First-principles data

When Ca$_{3}$Sr$_{4}$Ba$_{5}$ (P$\bar{1}$) is calculated with r2SCAN, the net magnetization is 0.04 μ_B/atom.
We ran r2SCAN+rVV10 on VCs$_{6}$P$_{4}$ (P6$_{3}$mc) and found that its net magnetization is 0.09 μ_B/atom.
When GdCeO$_{2}$I$_{2}$ (P4mm) is calculated with r2SCAN+rVV10, the net magnetization is 0.00 μ_B/atom.
When C$_{12}$H$_{24}$MnN$_{10}$O$_{8}$ (P$\bar{1}$) is calculated with r2SCAN+rVV10, the net magnetization is 0.09 μ_B/atom.
We ran r2SCAN+rVV10 on U$_{2}$PaRb$_{3}$As$_{6}$ (C2/m) and found that its net magnetization is 0.00 μ_B/atom.
We ran r2SCAN on TiPtP (Pnma) and found that its net magnetization is 0.00 μ_B/atom.
When Mg2NiCu (P4/mmm) is calculated with r2SCAN, the net magnetization is 0.00 μ_B/atom.
We ran r2SCAN+rVV10 on RuCs$_{2}$Br$_{2}$F$_{4}$ (Fmmm) and found that its net magnetization is 0.00 μ_B/atom.
We ran r2SCAN+U+rVV10 on CrCs$_{2}$Br$_{2}$Cl$_{2}$ (Cmce) and found that its net magnetization is 0.57 μ_B/atom.
When Fe$_{3}$MnW$_{2}$ (R$\bar{3}$m) is calculated with r2SCAN, the net magnetization is 0.00 μ_B/atom.
When Fe2Ni5Pt4 (C2/m) is calculated with r2SCAN, the net magnetization is 1.05 μ_B/atom.
We ran r2SCAN+U+rVV10 on KCoNpCl6 (P312) and found that its net magnetization is 0.00 μ_B/atom.
We ran r2SCAN on YFr$_{3}$F$_{7}$ (Cm) and found that its net magnetization is 0.09 μ_B/atom.
We ran r2SCAN on Zn$_{2}$FeHf$_{6}$ (P$\bar{6}$2m) and found that its net magnetization is 0.00 μ_B/atom.